DFT results

Q: What does PET-OMat-S (machine-learned potential) give for Al8C3Sn3 (space group C2/m) (remark: without LO-TO splitting)?
A: The ω_max(Γ) is 719 1/cm.

Task: estimate the CHGNet 0.3.0 (machine-learned potential) result for ruthenium tungsten oxide (RuWO5) (space group Amm2) (+2.25% (010) biaxial strain).
Answer: E_strained − E_unstrained 13.16 meV atom⁻¹ and mean in-plane stress (negative in compression) 6.752 GPa

Task: estimate the MACE-MPA-0 (machine-learned potential) result for indium scandium oxide (InScO3) (space group R32).
Answer: Hill-averaged shear modulus GH 68.53 GPa, Hill-averaged Young's modulus 179.9 GPa, elastic stiffness c11 270.1 GPa, elastic stiffness c12 133.6 GPa, elastic stiffness c13 104.8 GPa and elastic stiffness c33 226.3 GPa

Task: estimate the r2SCAN result for fluorite-type CoSi2 (+1% (001) biaxial strain).
Answer: density of states N(E) averaged over approximately EF ± 0.2 eV 0.324 states/eV per atom and average Fermi velocity 7.871 10⁵ m/s

Q: What does PBEsol give for thallium indium vanadium oxide (TlInV2O6) (space group R3)?
A: The c-axis length is 23.71 angstrom, the crystallographic density Dx is 3.638 g cm⁻³ and the average nearest-neighbor distance ⟨dNN⟩ is 1.772 angstrom.

Q: What does GFN1-xTB (tight binding) give for AlB5N6 (space group P-62m) (pressure: 1.5 GPa)?
A: The me* is 1.14 m0.

Q: What does PBE give for InAlN2 (space group P3m1)?
A: The cell parameter a is 3.347 angstrom, the c-axis length is 16.41 angstrom, the crystallographic density Dx is 5.313 g cm⁻³, the average nearest-neighbor distance ⟨dNN⟩ is 1.992 angstrom and the closest interatomic contact involving indium is 2.110 angstrom.

Q: What does PBEsol give for CdB2CGe (space group Ima2) (pressure: 9 GPa)?
A: The density of states N(E) averaged over approximately EF ± 0.2 eV is 0.221 states/eV per atom.

Q: What does PBE give for La2MnAlO6 (space group P4/mmm) (at 5 GPa)?
A: The largest local spin magnetic moment μ_spin is 3.158 μ_B.

Q: What does LAK give for tetragonal perovskite BaTiO3 (-3% (100) biaxial strain)?
A: The me* is 0.72 m0.
Measurements on unstrained BaTiO3 (P4mm) find an electron mass of 6.5 m_e.

Q: What does SevenNet-l3i5 (machine-learned potential) give for potassium lanthanum niobium oxide (KLaNb2O6) (space group P4/mmm)?
A: The average volume per atom is 14 A^3/atom.

Q: What does PET-OMAD-S (machine-learned potential) give for ordered AlP0.75As0.25 (space group Amm2)?
A: The B0 is 79 GPa.

Task: estimate the optB86b-vdW result for scandium gallium nitride (Sc6GaN7) (space group R-3m) (remark: doubtful: the gap is so narrow that the bands may be inverted).
Answer: hole eff. mass (directional harmonic avg.) 0.588 m0

Q: What does SevenNet-0 (machine-learned potential) give for zinc tin oxide (ZnSnO3) (space group R32)?
A: The elastic stiffness c44 is 38.91 GPa, the isotropic Poisson ratio (VRH) is 0.379, the longitudinal wave speed cL in a polycrystal is 5.656 km s⁻¹, the transverse sound velocity vt of the polycrystalline aggregate is 2.497 km s⁻¹ and the Debye temperature from elastic wave velocities is 367.6 K.

Task: estimate the r2SCAN+rVV10 result for ordered Sn0.125Ge0.875Se (space group Cm) (+0.8% (001) biaxial strain) (remark: doubtful).
Answer: hole eff. mass (directional harmonic avg.) 1.281 m0

Q: What does rVV10 give for magnesium tin sulfide (MgSnS2) (space group P4/nmm) (pressure: 6 GPa) (remark: doubtful: the gap is so narrow that the bands may be inverted)?
A: The me* is 0.33 m0.

Task: estimate the PBE result for CoCu (space group C2/m) (C2/m order).
Answer: crystallographic density Dx 8.900 g cm⁻³, average nearest-neighbor distance ⟨dNN⟩ 2.469 angstrom, cell parameter a 10.94 angstrom, lattice constant b 2.514 angstrom, c-axis length 5.112 angstrom and conventional unit cell angle β 102.9 degrees

Q: What does PBE+D3(BJ) give for γ-GaSe (space group R3m) (+2% biaxial strain in the (0001) plane, other dimensions held)?
A: The hole eff. mass (directional harmonic avg.) is 0.149 m0, the E_strained − E_unstrained is 6.293 meV atom⁻¹ and the mean in-plane stress (negative in compression) is 2.127 GPa.
Experiment gives GaSe (phase not stated) a hole mass of 0.5 m_e (density-of-states, approximate value, p-type, Hall constant).

Q: What does r2SCAN give for Ga3PAsSb (space group Imm2) (remark: doubtful: it includes the strain energy of another functional's geometry)?
A: The heat of formation is -0.3 eV per atom.

Q: What does SCAN give for CSi3O8 (space group P3m1) (remark: doubtful)?
A: The hole eff. mass (directional harmonic avg.) is 1.388 m0.

Q: What does WC give for BaGeF6 (space group R-3m) (+2.4% (0001) biaxial strain)?
A: The E_strained − E_unstrained is 4.956 meV atom⁻¹ and the mean in-plane stress (negative in compression) is 2.154 GPa.

Q: What does PET-MAD-S 1.6 (machine-learned potential) give for BeGeAs2 (space group R3m)?
A: The average volume per atom is 20 A^3/atom.

Q: What does LDA give for Cd3SnS2Te2 (space group P4/mmm)?
A: The density of states N(E) averaged over approximately EF ± 0.2 eV is 0.218 states/eV per atom.

Q: What does LDA give for a sheet of ordered W0.5Mo0.5Te2?
A: The hole eff. mass (directional harmonic avg.) is 0.540 m0.

Task: estimate the PBE+D3 result for perovskite KMgH3 (+0.75% (001) biaxial strain).
Answer: theoretical band-gap energy 2.4 eV

Q: What does LDA give for lead zirconium fluoride (Pb3ZrF10) (space group Pmmm)?
A: The me* is 0.47 m0.

Task: estimate the r2SCAN result for potassium copper hydride (KCuH3) (space group I4/mcm) (remark: without LO-TO splitting).
Answer: ω_max(Γ) 1585 1/cm

Task: estimate the r2SCAN result for L12 AuAg3 (remark: without LO-TO splitting).
Answer: ω_max(Γ) 160 1/cm

Task: estimate the PBE+D3(BJ) result for 2H-WSe2 (+3% (0001) biaxial strain) (remark: doubtful).
Answer: mean electronic dielectric constant ε∞ 13.42 and direction-averaged n(0) 3.664
As measured, unstrained WSe2 (P63/mmc) has a refractive index of 4.5.

Q: What does MACE-MPA-0 (machine-learned potential) give for Cu2H2OS (space group Pm) (+1.6% (001) biaxial strain) (remark: without LO-TO splitting)?
A: The ω_max(Γ) is 3480 1/cm.

Q: What does LDA give for Ga3As2Sb (space group I-4m2) (remark: doubtful: the gap is so narrow that the bands may be crossed or inverted)?
A: The theoretical Eg (direct) is 0.051 eV.

Q: What does PET-OMat-S+D3(BJ) (machine-learned potential) give for GaAlAsSb (space group R3m) (shear strain of +6.75% between the [0001] and [1-100] directions)?
A: The E_strained − E_unstrained is 9.799 meV atom⁻¹ and the tangential stress is 1.768 GPa.